compound	symmetry	system	method	average Cu 2p3/2 binding energy (core-hole method) [eV]	span of 2p3/2 XPS binding energies over all copper sites [eV]
Cu3Ga	I4/mmm	element: Cu	r2SCAN, with a core hole	933.21	0.02